| Formula | Symmetry | Case | Theory | Result |
|---|---|---|---|---|
| cadmium cyanamide (CdCN2) | R-3m | vanadium on the cadmium site, doped with 25% vanadium | r2SCAN meta-GGA | net magnetic moment of the simulation cell (spin only) 3 μB; largest atomic spin magnetic moment 2.418 μB |
| BaCaSb | P4/nmm | (100) surface, 12.3 Å film | HSE06 hybrid DFT | work function Φ 2.7 eV |
| ScTa2Ga4 | - | thin film exposing the (101) face, thickness ≈ 13 Å, indices referred to the ordered cell | DFT (PBEsol) | density of states within about 0.2 eV of the Fermi energy 0.597 states/eV per atom |
| TiPdAl | P63/mmc | neutral titanium-on-palladium antisite (TiPd), 36-atom supercell, referenced to the pure elements | PET-OMAD-S (machine-learned potential) | defect formation energy 1.6 eV |
| Ag2HgSiS4 | Pmn21 | - | HSE06 hybrid DFT | mean atomic volume 23 A^3/atom |
| Mo4Cr | I4/m | - | HSE03 | density of states within about 0.4 eV of the Fermi energy 0.525 states/eV per atom |
| Ti2Ni2GeSi | Pmc21 | (010) surface, 14.0 Å film | HSE06 hybrid DFT | density of states within about 0.2 eV of the Fermi energy 0.349 states/eV per atom |
| Sc5Ir4Ga | P4/mmm | (110) surface, 6.8 Å film | r2SCAN meta-GGA | work function Φ 4.2 eV |